DFT results

When an O atom (bonded to 1 Ga and 3 Zn; 3.26 Å from the defect) at an O vacancy holding two H (charge +2; as one H on metal and a hydroxyl; the missing O was bonded to 2 Ga and 1 Zn; nearest metals Ga at 1.8 Å, Ga at 1.9 Å, Zn at 2.3 Å, Zn at 2.7 Å and Zn at 3.6 Å) in amorphous Ga-Zn mixed oxide with a molar Ga-to-Zn ratio of 1:2 is calculated with LAK on r²SCAN geometries (remark: such values missed their lab check; a learned potential made the glass), the NQCC C_Q for ¹⁷O is 1.69 MHz. When the Al_Si-Na_i associate in alpha-quartz SiO2 (space group P3_221) (charge 0, C1 symmetry, atom: the defect's Al, with 4 O as neighbours) is calculated with DFT-r2SCAN, the ωE (stiffest axis, all other atoms clamped) is 628 cm⁻¹, the Einstein wavenumber along the intermediate principal axis (all other atoms fixed) is 560 cm⁻¹ and the lowest vibrational wavenumber from the single-atom partial Hessian (all other atoms frozen) is 487 cm⁻¹. We ran DFT-PBEsol on wurtzite GaN doped with 33.3% Sb on the cation sites (unstressed single-domain crystal, disorder represented by a single Ga32Sb16N48 quasirandom cell) (remark: the same calculation in r2SCAN+rVV10 missed its lab check) and found that its piezoelectric coefficient d31 is 0.0 pm/V and its piezoelectric coefficient d15 is -0.4 pm/V. When a Ga vacancy near the interface of Al2O3 on GaN(0001) (GaN side of interface 2, the N-face (000-1) of GaN facing Al2O3, 1.6 Å in, 4 N neighbours) is calculated with DFT-HSE06 (remark: one site in one model; this method missed its lab check), the vertical charge transition level above the GaN VBM (charge -1 → -2) is 2.89 eV, the E_relax after vertical transition (-1 → -2) is 0.91 eV, the vertical charge transition level above the GaN VBM (charge -2 → -1) is 1.27 eV, the E_relax after vertical transition (-2 → -1) is 0.72 eV and the ΔQ between the relaxed geometries of charge states -1 and -2 is 1.9 amu^½ Å. When an ordered monolayer of the alkene C8H7F9 (Si-H* + R-CH=CH2 → Si-CH2CH2R*, R = 1H,1H,2H,2H-perfluorohexyl) on H–Si(100)-2×1 (two H per dimer, one on each Si) (Γ = 2.26 molecules nm⁻², 2/cell) is calculated with rev-vdW-DF2 (remark: this kind of calculation missed its lab check; such tilts were far too large), the average cant angle of the tails, measured from the surface normal is 63 °. When a C atom (in C5H5Mg; bonded to H, 2 C and Mg; one of 2 alike) of the adsorbed product of the step N-H* + MgCp2 → N-Mg(C5H5)* + CpH on β-Si3N4(0001) with 6.0 NH2 and 6.0 NH per nm² (coverage 0.67 per nm²) is calculated with HSE06 ΔSCF on r²SCAN+rVV10 geometries (remark: not checked against measurements; the product may have lower forms), the C 1s binding energy shift relative to C bonded to H, 2 C and Mg in gas-phase MgCp2 is -2.24 eV. When the InCl2⁺ + Br + 2e⁻ channel in electron ionization of gaseous InCl2Br is calculated with ωB97M-V//ωB97X-D3(BJ) (remark: not checked against measurements), the thermochemical threshold at 0 K is 11.22 eV. When an In atom (bonded to 6 O; 3.77 Å from the defect) at an O vacancy holding one H (charge +1; as H on metal; the missing O was bonded to 2 Ga and 1 Zn; nearest metals Ga at 1.8 Å, Ga at 2.0 Å, Zn at 2.7 Å, Zn at 2.9 Å and Zn at 3.2 Å) in a-InGaZnO4 model prepared by cooling at 3 K/ps is calculated with LAK on r²SCAN geometries (remark: such values missed their lab check, which had only other elements; a learned potential made the glass), the ¹¹⁵In quadrupolar coupling constant C_Q is -198 MHz. When the fragmentation of gaseous Ba(OH)2 into Ba(OH) and OH⁻ upon electron capture is calculated with PBE0-D3(BJ)//ωB97X-D3(BJ) (remark: not checked against measurements), the thermochemical threshold at 0 K is 2.76 eV. When an O atom (neighbours Ga at 1.79 Å (which has 4 O), Ga at 1.80 Å (4 O); 2.17 Å from the defect) at an O vacancy holding one H (charge +1; as H on metal; the missing O was bonded to 2 In and 1 Ga; nearest metals In at 1.9 Å, In at 2.1 Å, Ga at 2.6 Å, Ga at 3.1 Å and Ga at 3.3 Å) in amorphous In-Ga mixed oxide with a molar In-to-Ga ratio of 2:1 is calculated with HSE06 ΔSCF on r²SCAN geometries (remark: not checked against measurements; a learned potential made the glass; without the cell's charged background, about 0.2 eV higher per unit of positive charge), the core-electron binding energy shift ΔCEBE of O 1s from the O mean in the defect-free film is -0.63 eV. We ran HISS on H interstitial near the interface of noncrystalline SiO2 on noncrystalline InGaZnO4 (model 2) (distance to interface 2 = 0.8 Å, in a-InGaZnO4, CN(O) = 1 at q = +1, CN(Ga) = 1 and CN(In) = 1 at q = -1, EF - E_VBM(a-InGaZnO4) = 0, μ referenced to H2 molecules) (remark: one site in one model; not checked against measurements) and found that its formation energy for a defect charge of +1 is -3.96 eV. When the reaction CH3NCH2* → CH3NCH* + H* on Mo(321) is calculated with harmonic transition-state theory on optB88-vdW//rev-vdW-DF2 (remark: the same calculation in rev-vdW-DF2 missed its lab check on barriers), the log10(k1/s⁻¹), forward step, T = 200 °C is 9.1, the log10(k1/s⁻¹), forward step, T = 300 °C is 9.8, the log10(k1/s⁻¹), forward step, T = 400 °C is 10.4, the log10 of the backward rate constant in site⁻¹ s⁻¹ at 300 °C and unit coverages is 4.7 and the log10 of the reactive sticking coefficient at 300 °C is 0.0.